{"compound": "clean (10-10) surface of β-Si3N4", "system": "surface N atom (bonded to 3 Si; 2.0 Å below the adsorbate-free surface's top heavy atom; N-Si 1.73 to 1.78 Å; one of 2 alike) beside reacted WF6 (split into F4W (on N) and 2 × F (on Si)), surface coverage 0.76 nm⁻²", "method": "HSE06 ΔSCF on r2SCAN+rVV10 geometries", "remark": "its lab check passed, but had no case like this; other products may be lower", "BE(N 1s) relative to E_vac of the surface prior to adsorption (single-line experimental calibration) [eV]": 403.57, "XPS chemical shift of N 1s from the substrate component [eV]": -0.02}